1. Ag2AuF (space group R3m, no. 160): r²SCAN bulk modulus 112 GPa
2. K2MgPt2O6 (space group C2/m): r²SCAN bulk modulus 94 GPa
3. ScCrF6 (space group Fm-3m): r2SCAN+U bulk modulus 110 GPa
4. Mg3NiY (space group P21/m, no. 11): r²SCAN bulk modulus 52 GPa
5. Mn8MoNb3 (space group P1, no. 1): r²SCAN bulk modulus 117 GPa
6. CaMg2Pd4Sc (space group R-3m, no. 166): r²SCAN bulk modulus 77 GPa
7. C12H12CoN2O6V2 (space group P-1, no. 2): r2SCAN+rVV10 bulk modulus 21 GPa
8. Hf3Zr3ZnSb2 (space group P-62m): r²SCAN bulk modulus 122 GPa
9. KLiMgS2 (space group I-4m2, no. 119): r²SCAN bulk modulus 28 GPa
10. Ge2Mn3 (space group R-3m, no. 166): r²SCAN bulk modulus 72 GPa
11. AuCTi2 (space group Cmcm, no. 63): r²SCAN bulk modulus 177 GPa
12. Au5CaPd (space group I-4m2, no. 119): r²SCAN bulk modulus 122 GPa
13. C3Sn2Ti5 (space group R-3m, no. 166): r²SCAN bulk modulus 161 GPa
14. Al8Y3Zr (space group P3m1, no. 156): r²SCAN bulk modulus 92 GPa
15. Sr3Cu2O5 (space group Immm): r²SCAN bulk modulus 113 GPa
16. Ba6S2Se3Te (space group C2/m, no. 12): r2SCAN+rVV10 bulk modulus 40 GPa
17. Ba8IrAg2Au (space group P2/m): r²SCAN bulk modulus 16 GPa
18. Ag3Bi3Se8Sn (space group R-3m, no. 166): r2SCAN+rVV10 bulk modulus 57 GPa
19. AgAu3Ca2Zn4 (space group P-4m2, no. 115): r²SCAN bulk modulus 77 GPa
20. AuBa2CaSr (space group P4/mmm, no. 123): r²SCAN bulk modulus 18 GPa
21. LaO6RuSc (space group P312, no. 149): r²SCAN bulk modulus 135 GPa
22. Mg8V5O16 (space group P1): r2SCAN+U bulk modulus 166 GPa
23. Ba3O4Sr (space group Pm-3m, no. 221): r²SCAN bulk modulus 79 GPa
24. Cl20Cs3MnZr7 (space group R-3c, no. 167): r2SCAN+rVV10 bulk modulus 22 GPa